When IrSn2Pb2 (Pnc2, No. 30) is calculated with rev-vdW-DF2 (remark: doubtful: it includes the strain energy of another functional's geometry), the energy relative to the composition-weighted average of IrSn4 and IrPb4 in their P4/nbm forms is 12.20 meV per atom.